Compound	System	Functional	Remark	Rice-Wang change in the work of separation per solute atom (negative if embrittling) (solute on the CoSi fracture surface) [eV]
As substituting for Si at the coincidence interface of B20 CoSi(001) with two sheets of graphene	one solute atom per 0.77 nm², matched at 4:15 surface cells, rotated by 15°, graphene strained by 0.8% and -3%	RPBE+D4	the same calculation in r2SCAN missed its lab check; an idealized interface, with no sites tried inside the graphene; the interface was relaxed in a higher electronic state; the host has moments that may be an artifact	-0.08